DFT results

Crystal & Space group & Functional & Mean atoms-in-molecules (AIM) charge on Rb [e] & Mean atoms-in-molecules (AIM) charge on Cr [e] & Mean atoms-in-molecules (AIM) charge on Np [e] & Mean atoms-in-molecules (AIM) charge on S [e] \\
\hline
CrNp$_3$Rb$_4$S$_8$ & R-3m & r2SCAN+rVV10 & 0.79 & 1.38 & 1.90 & -1.28 \\